Calculated properties

| formula | symmetry | system | method | N↑ − N↓ in the atom's Voronoi cell [electrons] |
|---|---|---|---|---|
| diamond cubic Si | Fd-3m | interstitial N, charge 0, spin 1/2, about Cs symmetry, nucleus: Si with 4 Si at 2.29 to 2.36 Å, 2.29 Å from the atom with the most spin, mean of 2 alike | PBEsol on HSE06 geometries | 0.027 |